DFT results

orthorhombic Al6Mn, In-on-Mn substitution (In_{Mn}), 1 out of 4; HSE06; density of states N(E) averaged over approximately EF ± 0.4 eV 0.314 states/eV per atom
Ni9VSc2 (space group P4/mmm), Nb-on-vanadium substitution (Nb_{V}), 1 out of 4; PBEsol; density of states N(E) averaged over approximately EF ± 0.4 eV 0.710 states/eV per atom
TaCaBa2O6 (space group C2/m), Na-on-Ca substitution (Na_{Ca}), 1 out of 4; r2SCAN; density of states N(E) averaged over approximately EF ± 0.4 eV 0.934 states/eV per atom
Mg3La4Y (space group P4/mmm), Sr substituting for Y, 1 in 4; AM05; density of states N(E) averaged over approximately EF ± 0.4 eV 1.196 states/eV per atom
WGe2 (space group I4/mmm), Ta-on-W substitution (Ta_{W}), 1 out of 9; PBEsol; density of states N(E) averaged over approximately EF ± 0.4 eV 0.292 states/eV per atom
NiWTi2 (space group P4/mmm), neutral W monovacancy (V_{W}), supercell of 32 atoms; optB88-vdW; density of states N(E) averaged over approximately EF ± 0.4 eV 0.996 states/eV per atom
La4Po3Te (space group Pm-3m); r2SCAN; density of states N(E) averaged over approximately EF ± 0.4 eV 0.718 states/eV per atom; E_mix (ref. LaPo and LaTe, both Fm-3m) 5.589 meV atom⁻¹
NbW3S5Te3 (space group P3m1); HISS; density of states N(E) averaged over approximately EF ± 0.4 eV 0.207 states/eV per atom
GaAg4Au (space group Amm2); PBEsol; density of states N(E) averaged over approximately EF ± 0.4 eV 0.270 states/eV per atom
A15 Nb3Ge, Mn-on-Nb substitution (Mn_{Nb}), 1 out of 24; PBEsol; density of states N(E) averaged over approximately EF ± 0.4 eV 1.051 states/eV per atom; spin polarization near the Fermi level -2.22 %; total magnetic moment per cell 0.420 Bohr magnetons; largest local spin magnetic moment μ_spin 0.618 Bohr magnetons
Ga2Ru2LaB (space group P4/mmm); r2SCAN; density of states N(E) averaged over approximately EF ± 0.4 eV 0.316 states/eV per atom
Al9Ru2Y3 (space group Immm), Ge-on-Al substitution (Ge_{Al}) (8-fold site), 1 out of 18; PBEsol; density of states N(E) averaged over approximately EF ± 0.4 eV 0.397 states/eV per atom